Simulation summary

We ran r²SCAN+rVV10 on PbSnTe2 (#160) and found that its elastic shear modulus is 14.4 GPa, its Young's modulus is 37.2 GPa, its negative ratio of transverse to axial strain is 0.29, its calculated density is 7.06 g/cm³, its bulk modulus B is 28.5 GPa and its universal anisotropy index A^U is 0.68. When C8H10N2O2 (P21) is calculated with r²SCAN+rVV10, the conduction-band effective mass along a is 3.0 mₑ and the electron effective mass along the b axis is 18 mₑ. We ran r2SCAN on Ta2NbBe9 (#166) and found that its reflectance at 450 nm is 47 %, its reflectance at 550 nm is 49 %, its reflectance at 633 nm is 54 % and its reflectance at 650 nm is 55 %. When CrRh5As (P4/mmm) is calculated with r2SCAN, the number of electrons in occupied 3d states per Cr atom is 4.8, the mean energy of the filled chromium 3d states measured from the Fermi level is -2.33 eV, the number of electrons in occupied 4d states per Rh atom is 8.2, the mean energy of the filled rhodium 4d states measured from the Fermi level is -2.82 eV, the number of electrons in occupied 4s states per As atom is 1.5 and the mean energy of the filled arsenic 4s states measured from the Fermi level is -12.63 eV. When SrIrSb2 (#71) is calculated with r²SCAN+rVV10, the imaginary part of the interband dielectric function at 0.5 eV is 28, the imaginary part of the interband dielectric function at 0.75 eV is 16, the imaginary part of the interband dielectric function at 1 eV is 16, the imaginary part of the interband dielectric function at 1.25 eV is 19, the imaginary part of the interband dielectric function at 1.5 eV is 16 and the imaginary part of the interband dielectric function at 2 eV is 13. When Nd2GeCl2 (#164) is calculated with r²SCAN+rVV10, the V_zz at the Ge nucleus is -1.53 ×10²¹ V/m², the asymmetry parameter η of the Ge EFG tensor is 0.00, the modulus of the germanium nuclear quadrupole coupling e²Qq/h is 7.27 MHz, the Ge NQR frequency ν_NQR (highest line) is 1.21 MHz, the V_zz at the Cl nucleus is -1.58 ×10²¹ V/m² and the asymmetry parameter η of the Cl EFG tensor is 0.00. When ScNi3Si2 (#191) is calculated with r2SCAN, the minimum Ni–Si interatomic distance is 2.31 Å and the minimum Sc–Si interatomic distance is 2.86 Å. When Ta5VRu6 (#71) is calculated with r2SCAN, the elastic shear modulus is 98.1 GPa, the Young's modulus is 261 GPa, the negative ratio of transverse to axial strain is 0.33, the calculated density is 14 g/cm³, the bulk modulus B is 254 GPa and the universal anisotropy index A^U is 0.33.